Computed values

According to r2SCAN on r2SCAN+rVV10 geometries, a surface O atom (bonded to 2 H and La; donating 2 H bonds to O; 0.5 Å above the adsorbate-free surface's top heavy atom) beside reacted acetylacetone (enol) (split into C5H7O2 (on La) and H (on O)) on hydroxylated (0001) surface of hexagonal La2O3 with 10.0 OH groups per nm² (coverage 0.83 per nm²) (remark: one of several forms of this termination; the surface is metastable, as it has a lower form; other products may be lower) has a Bader charge on O in the ground state of -1.35 e. At the r2SCAN on r2SCAN+rVV10 geometries level, a surface O atom (bonded to 3 Zr, and to C of the adsorbate; 0.6 Å below the adsorbate-free surface's top heavy atom) beside intact adsorbed hexafluorobutadiene on hydroxylated monoclinic ZrO2(-111), with 4.5 bridging OH per nm² (coverage 0.75 per nm²) shows a Bader charge on O in the ground state of -1.32 e and an atoms-in-molecules (AIM) charge on O with the core vacancy present and its charge counted of -0.77 e.